Computed values

According to PBEsol on HSE06 geometries, a nitrogen-on-oxygen antisite next to a vacant oxygen site in sinoite (Si₂N₂O) (charge 0, spin 1/2, about Cs symmetry, nucleus: Si with 4 N at 1.69 to 1.73 Å, 1.69 Å from the atom with the most spin, mean of 2 alike) has a spin density integrated over the atom's Voronoi cell of 0.001 electrons. At the r2SCAN+rVV10 level, the etch step *AsH2 + *AsH → *As + AsH3(g) (AsH3 forming from AsH2 and a neighbouring AsH; once the site has reacted with 3 HF) on clean In₀.₅Ga₀.₅As(110) (1.46 nm² supercell) (remark: not checked against measurements; a better way to the gas may need less; a higher saddle may lie on the way; the alloy is an ordered stand-in; the initial surface may have a lower form; the saddle covers only a later part of the step) shows an effective activation energy E_a,eff (largest uphill climb from any state to a later one, desorption included) of 1.53 eV. At the HSE06 level, substitutional indium on the niobium site in ferroelectric LiNbO₃ shows a r_min(In–O), charge state q = +1 of 2.01 Å, an In dopant offset from the lattice site at q = +1 of 0.61 Å, a r_min(In–O), charge state q = -2 of 2.08 Å and an In dopant offset from the lattice site at q = -2 of 0.06 Å. At the optB88-vdW//rev-vdW-DF2 level, the reaction H2* → 2 H* on Al/Sc-terminated Al3Sc(111) precovered with 13.8 N per nm² (supercell area of 1.16 nm²) (remark: the same calculation in rev-vdW-DF2 missed its lab check on clean surfaces' barriers; the surface itself rearranges; counts from the reactant's rearranged layer; the layer is metastable; it binds differently on the clean surface) shows a transition-state energy relative to that on the clean surface, both referenced to the gas phase of 0.48 eV. At the r2SCAN level, Au on Si's site next to Te on Si's site in diamond cubic Si in Fd-3m (net spin 2 μB at charge +1 and 1 μB at charge 0) (remark: the spin is unsure) shows a ΔQ (+1/0) of 2.37 amu^½ Å and a maximum atomic displacement between charge states +1 and 0 of 0.12 Å. According to r2SCAN, an O atom (bonded to 2 Ga and 1 Zn; 2.74 Å from the defect) at an O vacancy holding one H (charge +1; as H on metal; the missing O was bonded to 2 Ga and 1 Zn; nearest metals Ga at 1.8 Å, Zn at 2.0 Å, Ga at 2.5 Å, Zn at 3.1 Å and Ga at 3.3 Å) in a-GaZnO (Ga:Zn = 2:1) (remark: such values missed their lab check; a learned potential made the glass) has a nuclear quadrupole coupling constant C_Q of ¹⁷O of 4.84 MHz and an electric field gradient asymmetry parameter of 0.39. At the r2SCAN+rVV10 level, a surface Ti atom (bonded to 5 N, and to 2 C of the adsorbate; 0.1 Å below the adsorbate-free surface's top heavy atom) beside intact adsorbed C2H4 on bare TiN(100) (coverage 0.86 per nm²) shows a shortest Ti–N bond length of 2.08 Å, a distance from Ti to its farthest bonded N neighbor of 2.14 Å and a Ti–C(ads) bond length of 2.70 Å. According to PBEsol, the band of the rock of CH3 bonded to N (mixed with the antisymmetric N-C stretch of CH3 bonded to N; the 2nd highest in wavenumber of 3 such; 10 modes per cell) at the reacting site after the step N-H* + Hf(NMe2)4 → N-Hf(NMe2)3* + HNMe2 on AlN(101̄0) fully covered with Al–NH₂ and N–H groups (one adsorbate per top-layer Al or N) (0.9 nm² surface cell) (remark: not checked against measurements; the product may have lower forms; rough, from few k-points) has an integrated IR absorption intensity per cell, summed over both in-plane polarisations of 110 km/mol.